First-principles data

Ga substituting for As near the interface of Al2O3 on In0.5Ga0.5As(110), site 9.1 Å inside In0.5Ga0.5As from interface 2, where the lower (110) face of In0.5Ga0.5As meets Al2O3, with 2 Ga and 2 In nearest neighbours; HISS (remark: one site in one model; shallow levels aren't counted); equilibrium charge state with E_F = E_VBM of In0.5Ga0.5As 1 e; q(E_F = E_CBM), In0.5Ga0.5As -2 e
S in place of one Si atom 5.4 Å below the Sc-terminated ScSi(010) surface, axes c < a < b; r²SCAN+rVV10 on rescaled rev-vdW-DF2 geometries (remark: the same calculation in rev-vdW-DF2 missed its lab check on pure metals; run without spin, though it may be magnetic); S-for-Si substitutional energy with μ(S) = E(H2S, gas) − E(H2, gas) and μ(Si) = E(solid Si) per atom -0.52 eV
a 2-atom Pd cluster on monolayer MoSe2, lowest form found, unreacted with the surface; r²SCAN+rVV10 (remark: this method missed its lab check); binding energy per atom relative to isolated adatoms (positive = bound) 0.05 eV; energy required to detach a single atom from the cluster onto the bare surface as an isolated adatom 0.10 eV; cluster binding energy per atom with respect to atoms in vacuum (> 0 if bound) 2.53 eV
reaction Rh(CH2CHCHCH2)(Cp)* + O* → Rh(CH2CHCCH2)(Cp)* + OH* on Rh(211) precovered with 7.9 O per nm², in-plane cell area 1.78 nm²; RPBE//rev-vdW-DF2 (remark: the barrier may be too high, as the path starts above the reactants' lowest state; the layer rearranges into a higher form than its reference, and a lower one may exist; the clean surface's cell may differ in width; it binds differently on the clean surface); TS energy shift, covered minus clean surface, gas-referenced 3.55 eV